DFT results

Q: What does r2SCAN+rVV10 with HSE06 band edges give for substitutional fluorine on the tellurium site (F_Te) in In2Se3TeZn (space group P1) (at the chemical potential limit most favorable to the defect)?
A: The E_f(q = +1, E_F = E_VBM) is 0.39 eV, the E_f(q = 0, E_F = E_VBM) is 1.71 eV, the E_f(q = -1, E_F = E_VBM) is 2.44 eV and the E_f(q = -2, E_F = E_VBM) is 4.79 eV.

Q: What does r2SCAN with HSE06 band edges give for Zn on Li's site in Li2O (space group Fm-3m) (in the growth that favours it most)?
A: The E_f(q = +1, E_F = E_VBM) is -2.20 eV, the E_f(q = 0, E_F = E_VBM) is 3.36 eV, the E_f(q = -1, E_F = E_VBM) is 9.29 eV and the E_f(q = -2, E_F = E_VBM) is 16.41 eV.